DFT results

Q: What does r²SCAN+rVV10 give for an orthorhombic Sc2Te3 (001)/cubic GaAs (110) stack?
A: The work per unit area to separate the interface into two free surfaces is 1.02 J m⁻², the minimum interfacial distance is 2.66 Å and the interface dipole is -0.136 eV.

Q: What does r²SCAN+rVV10 give for P213 CoSi(111) on P63mc GaN(10-10)?
A: The minimum interfacial distance is 1.72 Å and the interface dipole is 0.173 eV.

Task: estimate the r²SCAN+rVV10 with HSE06 band edges result for cubic K2Pt (111) with a rhombohedral LaAlO3 (0001) overlayer.
Answer: Ev(LaAlO3) - Ev(K2Pt) -3.02 eV and Ec(LaAlO3) - Ec(K2Pt) 0.397 eV

Task: estimate the r²SCAN+rVV10 with HSE06 band edges result for R-3m Bi2Te2Se(0001) on P-3m1 HfS2(0001).
Answer: Ev(Bi2Te2Se) - Ev(HfS2) 1.31 eV and Ec(Bi2Te2Se) - Ec(HfS2) -0.240 eV

Task: estimate the r²SCAN+rVV10 with HSE06 band edges result for cubic La2Hf2O7 (110) contacted by monoclinic Pt3Si (10-1) (remark: this method failed a lab check: a barrier's change between two metals on one substrate).
Answer: n-type Schottky barrier height 2.04 eV and p-type Schottky barrier height 3.86 eV

Task: estimate the r²SCAN result for hexagonal Zn2Y2Te (space group P-6m2).
Answer: mass density 5.94 g/cm^3, energy above the convex hull of competing phases 0 meV per atom, cohesive energy 3.59 eV atom⁻¹ and Fermi-level density of states 0.58 per eV per atom

Q: What does r²SCAN+rVV10 with HSE06 band edges give for hexagonal ZnS (0001)A [4H polytype] with a cubic C (111) overlayer?
A: The Ev(C) - Ev(ZnS) is -0.632 eV and the Ec(C) - Ec(ZnS) is 1.23 eV.

Task: estimate the HSE06 + spin-orbit coupling result for Al0.0625Ga0.9375P/Al0.9375Ga0.0625P on Al0.1875Ga0.8125P(001).
Answer: Ec(Al0.9375Ga0.0625P) - Ec(Al0.0625Ga0.9375P) -0.526 eV, Ev(Al0.0625Ga0.9375P) - Ev(Al0.9375Ga0.0625P) 0.516 eV, computed band gap of Al0.0625Ga0.9375P 2.22 eV and computed band gap of Al0.9375Ga0.0625P 2.21 eV

Task: estimate the r²SCAN result for rhombohedral Pt3Ca2O8 (space group R-3m).
Answer: misfit strain for the best symmetry-preserving match to 4H-SiC(0001) 1.1 %, minimum coincidence cell area A_min on 4H-SiC(0001) for a misfit of at most 2% 33 Å², ε_misfit on 4H-SiC(0001) (best simple match with symmetry retained) 1.1 % and epitaxial strain on 4H-SiC(0001) at the optimal simple lattice match 1.1 %

Q: What does HSE06 + spin-orbit coupling give for MgS0.375Te0.625/Hg0.375Cd0.625Se on GaSb(001)?
A: The Ec(Hg0.375Cd0.625Se) - Ec(MgS0.375Te0.625) is -1.98 eV, the Ev(MgS0.375Te0.625) - Ev(Hg0.375Cd0.625Se) is -0.0888 eV, the computed band gap of MgS0.375Te0.625 is 2.77 eV and the computed band gap of Hg0.375Cd0.625Se is 0.705 eV.

Task: estimate the r²SCAN+rVV10 result for a tetragonal HfO2 (100)/trigonal CaSb2O6 (10-12) stack.
Answer: work per unit area to separate the interface into two free surfaces 1.84 J m⁻², minimum interfacial distance 1.99 Å and interface dipole -0.638 eV

Task: estimate the r²SCAN+rVV10 result for a cubic MgAl2O4 (110)/trigonal Cs2PtC2 (10-10) stack.
Answer: work per unit area to separate the interface into two free surfaces 0.443 J m⁻², minimum interfacial distance 2.60 Å and interface dipole 1.85 eV

Task: estimate the a dielectric-dependent hybrid + spin-orbit coupling result for β-Al0.25In0.25Ga1.5O3/β-Ga2O3 on β-Al0.25Ga1.75O3(−201).
Answer: Ec(β-Ga2O3) - Ec(β-Al0.25In0.25Ga1.5O3) -0.0863 eV, computed band gap of β-Al0.25In0.25Ga1.5O3 5.08 eV and computed band gap of β-Ga2O3 5.12 eV

Task: estimate the r²SCAN result for the (20-1) surface of VAs2 (space group C2/m).
Answer: work function 4.99 eV

Task: estimate the r²SCAN+rVV10 with HSE06 band edges result for orthorhombic RuSb2 (101) with a rhombohedral NaTlO2 (10-14) overlayer.
Answer: Ev(NaTlO2) - Ev(RuSb2) -2.03 eV and Ec(NaTlO2) - Ec(RuSb2) -0.726 eV

Q: What does r²SCAN+rVV10 give for Fm-3m Ag(111) on Fddd Ag2SeO4(001)?
A: The minimum interfacial distance is 2.52 Å and the interface dipole is -1.37 eV.

Q: What does r²SCAN+rVV10 give for C2/c SrGeO3(10-1) on P63mc CdSe(10-10)?
A: The work per unit area to separate the interface into two free surfaces is 0.504 J m⁻², the minimum interfacial distance is 2.19 Å and the interface dipole is -0.292 eV.

Q: What does r²SCAN+rVV10 give for a cubic Mg2Sn (111)/orthorhombic Si2CN4 (100) stack?
A: The work per unit area to separate the interface into two free surfaces is 1.02 J m⁻², the minimum interfacial distance is 1.98 Å and the interface dipole is -1.37 eV.

Task: estimate the r²SCAN+rVV10 result for Fm-3m Ag(110) on Pmn21 Te2SO7(110), fit 3 (remark: this method failed a lab check: work of separation).
Answer: work per unit area to separate the interface into two free surfaces 0.739 J m⁻²

Q: What does r²SCAN+rVV10 give for an orthorhombic ScGe2 (010)/orthorhombic antiperovskite Ba3GeO (010) stack (remark: this method failed a lab check: work of separation)?
A: The work per unit area to separate the interface into two free surfaces is 1.26 J m⁻².

Task: estimate the r²SCAN result for monoclinic Ni3MnGe2 (space group P2_1/m).
Answer: volume 12.6 Å³ per atom

Q: What does r²SCAN give for tetragonal GaZr(112) surface (space group I4_1/amd)?
A: The work function is 4.32 eV.

Q: What does r²SCAN+rVV10 give for a cubic BaF2 (110)/C-type Lu2O3 (110) stack?
A: The work per unit area to separate the interface into two free surfaces is 1.03 J m⁻², the minimum interfacial distance is 2.17 Å and the interface dipole is -0.900 eV.

Q: What does r²SCAN+rVV10 give for a monoclinic Ba3P14 (10-1)/hexagonal BaAgSb (10-12) stack?
A: The work per unit area to separate the interface into two free surfaces is 0.510 J m⁻², the minimum interfacial distance is 2.52 Å and the interface dipole is -0.305 eV.

Q: What does r²SCAN give for rhombohedral In3Co2Fe3 (space group R3m)?
A: The net spin moment is 1.32 μB per atom.

Task: estimate the r²SCAN result for a RhSb gate on a-HfO2 (remark: a learned potential made the glass).
Answer: separated-electrode WF 4.55 eV and unrelaxed W_sep 0.211 J m⁻²

Q: What does r²SCAN+rVV10 with HSE06 band edges give for cubic CdS (111)A contacted by hexagonal Mg (0001) (remark: this method failed a lab check: a barrier's change between two metals on one substrate)?
A: The n-type Schottky barrier height is 0.234 eV and the p-type Schottky barrier height is 1.88 eV.

Q: What does r²SCAN+rVV10 give for a cubic ZrO2 (110)/cubic MnS (100) stack?
A: The work per unit area to separate the interface into two free surfaces is 1.54 J m⁻², the minimum interfacial distance is 2.13 Å and the interface dipole is -1.35 eV.

Q: What does r²SCAN give for Mg4TiN4 (space group Cmcm)?
A: The volume is 12.2 Å³ per atom.

Q: What does HSE06 + spin-orbit coupling give for InSb/InAs0.4375Sb0.5625 on InAs0.4375Sb0.5625(110) (remark: a layer has next to no gap)?
A: The Ec(InAs0.4375Sb0.5625) - Ec(InSb) is -0.527 eV and the computed band gap of InAs0.4375Sb0.5625 is 0.00662 eV.

Task: estimate the r²SCAN+rVV10 result for a hexagonal Be (10-10)/orthorhombic BiInO3 (100) stack, coincidence cell 4.
Answer: minimum interfacial distance 1.57 Å and interface dipole 0.661 eV

Q: What does r²SCAN+rVV10 with HSE06 band edges give for V(110) on HfO2(−111) (baddeleyite structure)?
A: The n-type Schottky barrier height is 1.66 eV.